Computed values

Task: estimate the r2SCAN+rVV10 result for the band of the O-H stretch of OH bonded to Hf (one mode per cell) at the reacting site after the step O-Hf(OMe)3* + H2O → O-Hf(OH)(OMe)2* + MeOH (earlier: Hf(OMe)4 monomer binds at O-H and loses OMe as MeOH) on α-cristobalite SiO2(101) with 4.9 single silanols per nm² (1.6 nm² cell) (remark: such values missed their lab check in r2SCAN+rVV10; the product may have lower forms).
Answer: ω_harm 3814 cm⁻¹, anharmonic frequency (Morse estimate) 3630 cm⁻¹ and ω_harm (D in place of H) 2776 cm⁻¹